| crystal | space group | case | functional | remark | result |
|---|---|---|---|---|---|
| WCuAl4 | Cmme | Ni substituting for Cu, 1 in 6 | optB86b-vdW | - | density of states N(E) averaged over approximately E$_{F}$ ± 0.4 eV 0.429 states/eV per atom |
| CoNi3Ge2Si2 | Pm | - | r2SCAN+rVV10 | - | density of states N(E) averaged over approximately E$_{F}$ ± 0.4 eV 0.290 states/eV per atom |
| Au$_{4}$Ru | No. 166 | Pt substituting for Ru ($\mathrm{Pt_{Ru}}$), +1.5% (0001) biaxial strain ({111} of the parent cubic lattice), 25% Pt-doped | r2SCAN | - | density of states N(E) averaged over approximately E$_{F}$ ± 0.4 eV 0.525 states/eV per atom; spin polarization near the Fermi level -23.42 %; total spin moment m$_{s}$ of the cell 5.666 μ_B; maximum site-projected spin moment 1.699 μ_B |
| CuSnO$_{2}$ | - | Ga substituting for Sn ($\mathrm{Ga_{Sn}}$) in a sheet, with 11.1% gallium | PBE | - | density of states N(E) averaged over approximately E$_{F}$ ± 0.4 eV 0.234 states/eV per atom |
| Nb$_{5}$Te$_{4}$ | No. 87 | neutral Te interstitial ($\mathrm{Te_{i}}$), 27-atom supercell | PBEsol | - | density of states N(E) averaged over approximately E$_{F}$ ± 0.4 eV 0.635 states/eV per atom |
| PdAu | R-3m | under +0.8% of biaxial strain in the (0001) plane ({111} on the underlying cubic axes) | revPBE | doubtful | density of states N(E) averaged over approximately E$_{F}$ ± 0.4 eV 0.623 states/eV per atom |
| PdMnGe | No. 189 | Mo substituting for Mn ($\mathrm{Mo_{Mn}}$), on 1 of 9 sublattice sites | PBEsol | - | density of states N(E) averaged over approximately E$_{F}$ ± 0.4 eV 0.462 states/eV per atom; spin polarization near the Fermi level -28.34 %; total spin moment m$_{s}$ of the cell 28.41 μ_B; maximum site-projected spin moment 3.529 μ_B |
| NbTi$_{2}$N$_{3}$ | No. 139 | vanadium substituting for Nb, on 1 of 5 sublattice sites | LDA | - | density of states N(E) averaged over approximately E$_{F}$ ± 0.4 eV 0.439 states/eV per atom |
| W$_{3}$NbS$_{4}$Se$_{4}$ | No. 156 | P substituting for Se ($\mathrm{P_{Se}}$) (site 2 of 4), with 25% phosphorus | PBEsol | doubtful: the average over energy may be far from the value at the Fermi level itself, and can even change the other way | density of states N(E) averaged over approximately E$_{F}$ ± 0.4 eV 0.222 states/eV per atom |
| Co$_{2}$SrAs$_{2}$ | No. 139 | - | PBEsol | - | density of states N(E) averaged over approximately E$_{F}$ ± 0.4 eV 0.760 states/eV per atom; spin polarization near the Fermi level 12.81 %; maximum site-projected spin moment 0.492 μ_B |
| SnReS3Se | P3m1 | W substituting for Sn, 1 in 4 | LDA | - | density of states N(E) averaged over approximately E$_{F}$ ± 0.4 eV 0.480 states/eV per atom |
| C15 Bi$_{2}$K | - | neutral K vacancy ($\mathrm{V_{K}}$), 24-atom supercell | PBEsol | doubtful: the k-mesh, or the interpolation on it, may be too coarse | density of states N(E) averaged over approximately E$_{F}$ ± 0.4 eV 0.277 states/eV per atom |
| TiMoN2 | P-6m2 | C substituting for N, 1 in 18 | LDA | - | density of states N(E) averaged over approximately E$_{F}$ ± 0.4 eV 0.357 states/eV per atom |
| AlZnMg$_{14}$ | No. 38 | neutral O in an interstitial position ($\mathrm{O_{i}}$), 32-atom supercell | PBE | - | density of states N(E) averaged over approximately E$_{F}$ ± 0.4 eV 0.392 states/eV per atom |
| Zr5CN4 | R-3m | neutral Zr vacancy (site 3 of 3), 30-atom cell | PBEsol | - | density of states N(E) averaged over approximately E$_{F}$ ± 0.4 eV 0.254 states/eV per atom |
| Cu$_{2}$Ti$_{4}$O | No. 216 | Li substituting for Cu ($\mathrm{Li_{Cu}}$) (6-fold site), on 1 of 8 sublattice sites | PW91 | - | density of states N(E) averaged over approximately E$_{F}$ ± 0.4 eV 1.018 states/eV per atom |
| V4AlC3 MAX phase | P63/mmc | - | PBE | - | density of states N(E) averaged over approximately E$_{F}$ ± 0.4 eV 0.415 states/eV per atom |
| HfTiTe4 | C2/m | - | optB88-vdW | - | density of states N(E) averaged over approximately E$_{F}$ ± 0.4 eV 0.389 states/eV per atom |
| ordered Si$_{2.5}$Ge$_{0.5}$C$_{2}$ | No. 8 | neutral C vacancy ($\mathrm{V_{C}}$) (site 2 of 2), 30-atom supercell | PBEsol | - | density of states N(E) averaged over approximately E$_{F}$ ± 0.4 eV 0.118 states/eV per atom |
| NbScC$_{2}$ | No. 166 | neutral Sc vacancy ($\mathrm{V_{Sc}}$), +1% biaxial strain in the (0001) plane (cubic {111}), 28-atom supercell | PBEsol | - | density of states N(E) averaged over approximately E$_{F}$ ± 0.4 eV 0.323 states/eV per atom |
| ordered W$_{0.25}$Mo$_{0.75}$ | No. 123 | Nb substituting for W ($\mathrm{Nb_{W}}$), 25% Nb-doped, under +1.5% (001) epitaxial strain | r2SCAN | - | density of states N(E) averaged over approximately E$_{F}$ ± 0.4 eV 0.494 states/eV per atom |
| ordered Ba$_{0.25}$Sr$_{0.75}$Ag$_{2}$As$_{2}$ | No. 139 | - | PBE | - | density of states N(E) averaged over approximately E$_{F}$ ± 0.4 eV 0.352 states/eV per atom; enthalpy of mixing ΔH$_{mix}$ from the I4/mmm end members BaAg$_{2}$As$_{2}$ and SrAg$_{2}$As$_{2}$ 3.118 meV/atom |
| ScInNb2S4Se4 | Cm | - | r2SCAN | - | density of states N(E) averaged over approximately E$_{F}$ ± 0.4 eV 0.201 states/eV per atom |
| VSe2 | P-3m1 | under +1.5% of biaxial strain in the (0001) plane | PBE+D3(BJ) | - | density of states N(E) averaged over approximately E$_{F}$ ± 0.4 eV 0.643 states/eV per atom; maximum site-projected spin moment 0.587 μ_B |